- rhombohedral BAlAsSb(11-20) slab (R3m), thickness t = 3.8 Å: HSEsol ionization potential (IP) 5.8 eV
- monoclinic IrAgTe₄(010) slab (P2₁/c), thickness t = 6.6 Å: DFT-PBEsol ionization potential (IP) 4.7 eV
- zinc blende cadmium(II) oxide(110) slab, thickness t = 7.3 Å: DFT-PBE ionization potential (IP) 5.7 eV
- WZ gallium(III) arsenide(10-10) slab, thickness t = 14.1 Å: PBE+D3 ionization potential (IP) 4.9 eV [observed: GaAs (F-43m): ionisation energy = 5.4 eV]
- 24H-cadmium(II) iodide, ultrathin sheet, 2L: r²SCAN+D3(BJ) ionization potential (IP) 6.6 eV
- HfZrO4 (Pmmn), (010) surface, 7.1 Å film: DFT (LDA) ionization potential (IP) 6.0 eV
- orthorhombic ordered Si₀.₅Ge₀.₅(010) slab (Ama2), 11.1 Å thick hydrogen-passivated film: SCAN ionization potential (IP) 4.9 eV
- monoclinic ordered Zr₀.₅Ti₀.₅O₂(001) slab (P2/c), thickness t = 10.3 Å: HSEsol ionization potential (IP) 7.3 eV
- tetragonal GaPSe₄(100) slab (I-4), thickness t = 9.0 Å: HSE06@PBE ionization potential (IP) 6.4 eV
- orthorhombic ordered W₀.₅Mo₀.₅Se₂ (Pmma), ultrathin sheet, 1-layer-thick film: HSE06@PBE ionization potential (IP) 5.3 eV
- monoclinic Y₂HfSiO₇(010) slab (Cm), thickness t = 9.2 Å: DFT-PBE ionization potential (IP) 5.7 eV
- rock salt lithium chloride(110) slab, thickness t = 5.4 Å: MS2 ionization potential (IP) 6.6 eV